DFT results

clean GaN (10-10), neutral Ca atom on Ga's site, 1.32 nm² slab cell by r2SCAN+rVV10 → Bader charge of the Ca atom (in the second atomic layer) 1.47 e, Bader charge of the Ca atom (in the third atomic layer) 1.44 e, Bader charge of the Ca atom (in the fourth atomic layer) 1.45 e, Bader charge of the Ca atom (in the sixth atomic layer) 1.44 e
ZnInGaO4 (R3m), Ca on Ga's site by r2SCAN meta-GGA → Bader charge on Ca for defect charge state q = -1 1.54 e
B-Nb2O5 (C2/c), Ca at the Nb position (Ca_Nb) by r2SCAN meta-GGA → Bader charge on Ca for defect charge state q = -1 1.60 e, Bader charge on Ca for defect charge state q = -3 1.60 e
cubic diamond (C), substitutional Ca atom (Ca_C) by r2SCAN meta-GGA → Bader charge on Ca for defect charge state q = +2 1.17 e, Bader charge on Ca for defect charge state q = +1 1.11 e, Bader charge on Ca for defect charge state q = -1 1.08 e, Bader charge on Ca for defect charge state q = -2 1.06 e
tetragonal HfO2, Ca at the Hf position (Ca_Hf) by r2SCAN meta-GGA → Bader charge on Ca for defect charge state q = 0 1.59 e, Bader charge on Ca for defect charge state q = -2 1.58 e
zincblende GeSi, Ca at the Si position (Ca_Si) by r2SCAN meta-GGA → Bader charge on Ca for defect charge state q = +1 1.34 e, Bader charge on Ca for defect charge state q = 0 1.30 e, Bader charge on Ca for defect charge state q = -1 1.33 e, Bader charge on Ca for defect charge state q = -2 1.33 e
InP, Ca at the In position (Ca_In) by r2SCAN+rVV10 → Bader charge on Ca for defect charge state q = 0 1.43 e, Bader charge on Ca for defect charge state q = -1 1.42 e
CaF2(111), top Ca atom (originally bonded to 7 F) carrying 1 acac (the surface has 1 F fewer), 1.52 nm² cell by r2SCAN+rVV10 → net Bader charge on the Ca atom 1.69 e, total Bader charge on the ligands -0.84 e, displacement of the Ca atom toward the vacuum -0.01 Å, minimum bond length of the Ca atom to the surface 2.30 Å, residual coordination number of the Ca atom to the surface 6
clean CaO(100), top Ca atom (originally bonded to 5 O) carrying 1 HCOO (the surface has 1 H on its O atoms), lateral cell area of 1.37 nm² by r2SCAN+rVV10 → net Bader charge on the Ca atom 1.56 e, total Bader charge on the ligands -0.87 e, displacement of the Ca atom toward the vacuum 0.13 Å, minimum bond length of the Ca atom to the surface 2.31 Å, residual coordination number of the Ca atom to the surface 5
GaN, Ca at the Ga position (Ca_Ga) by r2SCAN meta-GGA → Bader charge on Ca for defect charge state q = -1 1.42 e